First-principles data

1. Al2VTi3N2 (space group P3m1): HSE (remark: doubtful: it includes the strain energy of another functional's geometry) heat of formation -1.16 eV atom⁻¹
2. ScAu2AgGa2 (space group P-3m1): r²SCAN heat of formation -0.47 eV atom⁻¹
3. Sn3ZrO8 (space group Pmmm): r2SCAN+D3(BJ) heat of formation -2.36 eV atom⁻¹
4. Ti2MnB2 (space group Cmmm): TM (remark: doubtful: it includes the strain energy of another functional's geometry) heat of formation -0.80 eV atom⁻¹
5. MgSr4Te5 (space group R-3m): PET-OMAD-S (machine-learned potential) heat of formation -1.54 eV atom⁻¹
6. ordered Ga0.375Al0.625As0.5Sb0.5 (space group R3m): GGA-PBEsol heat of formation -0.21 eV atom⁻¹
7. SrO2 (space group P4_2/mnm): MACE-MPA-0 (machine-learned potential) heat of formation -2.01 eV atom⁻¹; vs experiment: SrO2 (I4/mmm): formation enthalpy -633.4 kJ/mol (298 K)
8. ZnPd2MgCa (space group I-4m2): r2SCAN+SOC heat of formation -0.58 eV atom⁻¹
9. ordered Cs0.5K0.5NaTe (space group P4mm): HSE heat of formation -1.12 eV atom⁻¹
10. ordered PbMgS1.5Se0.5 (space group Pmm2): r2SCAN+SOC heat of formation -0.92 eV atom⁻¹
11. ordered HfTaSi0.25Ge0.75 (space group Amm2): DFT-LDA (remark: doubtful: it includes the strain energy of another functional's geometry) heat of formation -0.64 eV atom⁻¹
12. Al3As2Sb (space group Imm2): N12 heat of formation -0.20 eV atom⁻¹